First-principles data

Formula & System & Method & Remark & ⟨ICOHP⟩ of Cl–Hf bonds, added Cl bound to 1 Hf [eV] & ⟨ICOBI⟩(Cl–Hf), added Cl, CN_Hf = 1 \\
\hline
amorphous HfO$_{2}$ surface with a starting OH density of 6.7 nm⁻², of which 0.8 nm⁻² has been replaced by chlorine & 1.20 nm² cell & r²SCAN+rVV10 & from a provisional projection; one patch of a glass that a learned potential made & -4.30 & 0.67 \\